Computed values

With DFT-r2SCAN, we obtain for tetragonal InBa3S4Cl (I4/mcm, #140) a formation energy of -2.11 eV per atom.

Calculations on tetragonal Al8Mn4Sc (I4/mmm, #139) with DFT-r2SCAN yield a formation energy of -0.34 eV per atom.

With r2SCAN+U+rVV10, we obtain for orthorhombic MoCoI5 (Ama2, #40) a formation energy of -0.35 eV per atom.

With DFT-r2SCAN, we obtain for hexagonal MoNaN2 (P63/mmc, #194) a formation energy of -0.48 eV per atom.

With r2SCAN+rVV10, we obtain for α-technetium(III) chloride a formation energy of -0.98 eV per atom.

Calculations on cubic GaTcTi2 (Fm-3m, #225) with DFT-r2SCAN yield a formation energy of -0.53 eV per atom.

Calculations on Mn3SeS2 (Cmcm) with DFT-HSE06 yield a formation energy of -1.12 eV per atom.

Calculations on orthorhombic Cu2SrSe2 (Pnnm, #58) with HSE06+D3 yield a formation energy of -1.01 eV per atom.